## CuAu-ordered GaAlAs₂, K_Ga, an ordered alloy
DFT-HSE06 results
remark: a charge may not be stable
E_ZPL (electron capture, initial charge -1): 0.93 eV
Franck-Condon shift d_FC for capture of an electron by a center of charge -1: 0.25 eV
avg. phonon energy (e⁻ capture at q = -1): 21 meV
classical nonradiative multiphonon (NMP) barrier for electron capture in charge state -1: 0.46 eV
E_em (radiative e⁻ capture, initial charge -1): 0.68 eV
photoluminescence linewidth at 300 K for recombination of a conduction-band electron with the defect in charge state -1: 0.27 eV

## Al₇BN₈ (#8), Ba_Al, an ordered alloy, on the 4b site with 4 N neighbours at a mean 1.90 Å
DFT-HSE06 results
remark: a lower state may be missing; not checked against measurements
E_ZPL (electron capture, initial charge 0): 3.57 eV
Franck-Condon shift d_FC for capture of an electron by a center of charge 0: 0.77 eV
avg. phonon energy (e⁻ capture at q = 0): 77 meV
lower bound on the HR factor for electron capture at charge 0: 10.0
classical nonradiative multiphonon (NMP) barrier for electron capture in charge state 0: 2.54 eV
E_em (radiative e⁻ capture, initial charge 0): 2.80 eV